Compound; System; Theory; Remark; Result
dried amorphous SiO2 with 1.4 × 10¹⁴ free OH/cm² and strained, exposed surface Si; reaction Si3H8 → SiH(SiH3)2* + H* (opening one of the surface's Si-O bonds), 1.45 nm² cell, gas at 10 Pa; transition-state theory on ωB97M-V//r2SCAN+rVV10; "r2SCAN+rVV10 missed its lab check on sticking probabilities; one patch of a glass that a learned potential made; the product can fall back, so it assumes a further step that takes 1 s; the slab has a lower form"; "log10 of the net rate per site in s⁻¹, ignoring competing reactions (150 °C) -1.2; log10 of the net rate per site in s⁻¹, ignoring competing reactions (250 °C) -1.2; log10 of the net rate per site in s⁻¹, ignoring competing reactions (350 °C) -1.3; log10 of the net rate per site in s⁻¹, ignoring competing reactions (450 °C) -1.9"
OH/NH-covered β-Si3N4(0001), with 6.0 OH nm⁻² and 6.0 NH nm⁻²; "reaction Ru(tmm)(CO)3 → Ru(tmm)(CO)2* + CO (Ru(tmm)(CO)3 = tricarbonyl(trimethylenemethane)ruthenium) at a full inhibitor layer of (dimethylamino)trimethylsilane (bound by SiMe3(NMe2) + H* → SiC3H9* + C2H7N; 2.0 per nm²), 1.50 nm² cell, gas at 10 Pa"; transition-state theory on rev-vdW-DF2//r2SCAN+rVV10; "not checked against measurements; a higher saddle may lie on the way; an unconfirmed saddle; the slab has a lower form; with estimated vibrations"; "log10 of the net rate per site in s⁻¹, ignoring competing reactions (150 °C) -34.3; log10 of the net rate per site in s⁻¹, ignoring competing reactions (250 °C) -27.8; log10 of the net rate per site in s⁻¹, ignoring competing reactions (350 °C) -23.3"
bare W(110); reaction AlEt3 → AlEt2* + Et* (AlEt3 = triethylaluminium), 1.13 nm² cell, gas at 10 Pa; transition-state theory on r2SCAN+rVV10; "this method missed its lab check on sticking probabilities; a lower path may exist; a lower, reacted state exists; the saddle may be that of another motion"; "log10 of the net rate per site in s⁻¹, ignoring competing reactions (150 °C) 4.4; log10 of the net rate per site in s⁻¹, ignoring competing reactions (250 °C) 4.3; log10 of the net rate per site in s⁻¹, ignoring competing reactions (350 °C) 4.3; log10 of the net rate per site in s⁻¹, ignoring competing reactions (450 °C) 4.2"
amorphous HfO2 surface with an OH density of 6.7 nm⁻²; "reaction Hf(NMe2)4 → HfC8H24N4(H)* (in which the surface's O-H bond parts, with what it took from the surface in brackets; Hf(NMe2)4 = tetrakis(dimethylamido)hafnium) at a full inhibitor layer of benzenethiol (bound by PhSH + OH* → C6H5S* + H2O; 4.2 per nm²), 1.19 nm² cell, gas at 10 Pa"; transition-state theory on ωB97M-V//r2SCAN+rVV10; "not checked against measurements; a product has no bond to the surface, and might desorb; an unconfirmed saddle; one patch of a glass that a learned potential made; other bonds change too; the product can fall back, so it assumes a further step that takes 1 s; with estimated vibrations"; "log10 of the net rate per site in s⁻¹, ignoring competing reactions (150 °C) -23.9; log10 of the net rate per site in s⁻¹, ignoring competing reactions (250 °C) -20.5; log10 of the net rate per site in s⁻¹, ignoring competing reactions (350 °C) -20.2"
amorphous WO3 with 4.1 OH per nm² (a model of tungsten's native oxide); "reaction O-H* + Ru(EtCp)2 → O-Ru(EtCp)* + EtCpH (Ru(EtCp)2 = bis(ethylcyclopentadienyl)ruthenium) at a full inhibitor layer of bis(dimethylamino)dimethylsilane (bound by SiMe2(NMe2)2 + 2 H* → SiC4H13N* + C2H7N; 2.0 per nm²), less one molecule per cell,, 1.46 nm² cell, gas at 10 Pa"; transition-state theory on r2SCAN+rVV10; "not checked against measurements; from a constrained structure, not a true saddle; one patch of a glass that a learned potential made; with estimated vibrations"; "log10 of the net rate per site in s⁻¹, ignoring competing reactions (150 °C) -11.3; log10 of the net rate per site in s⁻¹, ignoring competing reactions (250 °C) -9.4; log10 of the net rate per site in s⁻¹, ignoring competing reactions (350 °C) -8.1"
clean Cu(111); "reaction Hf(NO3)4 → HfN4O12* (with its ring open) at a full inhibitor layer of acetic acid (bound by AcOH → C2H3O2* + ½ H2; 6.7 per nm²), less one molecule per cell,, 1.48 nm² cell, gas at 10 Pa"; transition-state theory on rev-vdW-DF2//r2SCAN+rVV10; "not checked against measurements; the inhibitors move aside, over an unknown barrier; the top may be a constrained point on the way into the layer; with estimated vibrations"; "log10 of the net rate per site in s⁻¹, ignoring competing reactions (150 °C) -2.4; log10 of the net rate per site in s⁻¹, ignoring competing reactions (250 °C) -2.5; log10 of the net rate per site in s⁻¹, ignoring competing reactions (350 °C) -4.2"
clean Pt(111); "reaction [C5H6O2]H* + Hf(NMe2)4 → [C5H6O2]Hf(NMe2)3* + HNMe2 (Hf(NMe2)4 = tetrakis(dimethylamido)hafnium) at a full inhibitor layer of acetylacetone (enol) (bound by Hacac → C5H7O2* + ½ H2; 2.4 per nm²), 1.67 nm² cell, gas at 10 Pa"; transition-state theory on rev-vdW-DF2//r2SCAN+rVV10; "not checked against measurements; with estimated vibrations"; "log10 of the net rate per site in s⁻¹, ignoring competing reactions (150 °C) 1.0; log10 of the net rate per site in s⁻¹, ignoring competing reactions (250 °C) -0.4; log10 of the net rate per site in s⁻¹, ignoring competing reactions (350 °C) -1.3"
amorphous Al2O3 surface with an OH density of 7.2 nm⁻²; "reaction AlMe3 → AlMe2* + Me* (AlMe3 = trimethylaluminium) at a full inhibitor layer of aniline (bound by aniline + OH* → C6H6N* + H2O; 4.5 per nm²), less one molecule per cell,, 1.11 nm² cell, gas at 10 Pa"; transition-state theory on ωB97M-V//r2SCAN+rVV10; "not checked against measurements; one patch of a glass that a learned potential made; the product can fall back, so it assumes a further step that takes 1 s; the slab has a lower form; with estimated vibrations"; "log10 of the net rate per site in s⁻¹, ignoring competing reactions (150 °C) 0.3; log10 of the net rate per site in s⁻¹, ignoring competing reactions (250 °C) -2.3; log10 of the net rate per site in s⁻¹, ignoring competing reactions (350 °C) -4.4"
bare Ru(0001); "reaction C6H13S* → C6H12 + SH* at a full inhibitor layer of hexanethiol (bound by HexSH → C6H13S* + ½ H2; 5.7 per nm²), 1.57 nm² cell"; transition-state theory on optB88-vdW//r2SCAN+rVV10; "r2SCAN+rVV10 missed its lab check on layers' densities and losses; a lower path may exist; other bonds change too; the loss may only thin the layer; with estimated vibrations"; "log10 of the net rate per site in s⁻¹, ignoring competing reactions (150 °C) -5.9; log10 of the net rate per site in s⁻¹, ignoring competing reactions (250 °C) -2.0; log10 of the net rate per site in s⁻¹, ignoring competing reactions (350 °C) 0.5; log10 of the net rate per site in s⁻¹, ignoring competing reactions (450 °C) 2.3"
Cu2O(100) with 5.6 bridging OH per nm² (a model of copper's native oxide); "reaction O-H* + Ru(tmm)(CO)3 → O-Ru(CO)3(tmm·H)* (Ru(tmm)(CO)3 = tricarbonyl(trimethylenemethane)ruthenium) at a full inhibitor layer of (dimethylamino)trimethylsilane (bound by SiMe3(NMe2) + H* → SiC3H9* + C2H7N; 2.8 per nm²), less one molecule per cell,, 1.43 nm² cell, gas at 10 Pa"; transition-state theory on optB88-vdW//r2SCAN+rVV10; "not checked against measurements; the product can fall back, so it assumes a further step that takes 1 s; with estimated vibrations"; "log10 of the net rate per site in s⁻¹, ignoring competing reactions (150 °C) -13.3; log10 of the net rate per site in s⁻¹, ignoring competing reactions (250 °C) -13.4; log10 of the net rate per site in s⁻¹, ignoring competing reactions (350 °C) -13.5"
clean Mo(110); "reaction [C4H7O]* + MoCl5 → Cl* + [C4H7O]MoCl4* at a full inhibitor layer of butanal (bound by butanal → C4H7O* + ½ H2; 5.9 per nm²), less one molecule per cell,, 1.54 nm² cell, gas at 10 Pa"; transition-state theory on r2SCAN+rVV10; "not checked against measurements; each molecule is taken to wait as the bound ion; from a constrained structure, not a true saddle; the adsorbed precursor is ionized, so this holds only at about one per cell; the product can fall back, so it assumes a further step that takes 1 s; the rate leaves out the wait in a deeper state, so may be far too fast; the top may be a constrained point on the way into the layer; with estimated vibrations"; "log10 of the net rate per site in s⁻¹, ignoring competing reactions (250 °C) 1.3; log10 of the net rate per site in s⁻¹, ignoring competing reactions (400 °C) 0.4; log10 of the net rate per site in s⁻¹, ignoring competing reactions (550 °C) -2.0"
bare TiN(100) surface; "reaction AlMe3 → C3H8Al* + H* (by C-H scission, with the H going to the surface's N; AlMe3 = trimethylaluminium), 1.16 nm² cell, gas at 10 Pa"; transition-state theory on optB88-vdW//r2SCAN+rVV10; "r2SCAN+rVV10 missed its lab check on sticking probabilities; the product can fall back, so it assumes a further step that takes 1 s; the product is barely a minimum; with estimated vibrations"; "log10 of the net rate per site in s⁻¹, ignoring competing reactions (150 °C) -17.0; log10 of the net rate per site in s⁻¹, ignoring competing reactions (250 °C) -13.8; log10 of the net rate per site in s⁻¹, ignoring competing reactions (350 °C) -12.2; log10 of the net rate per site in s⁻¹, ignoring competing reactions (450 °C) -12.5"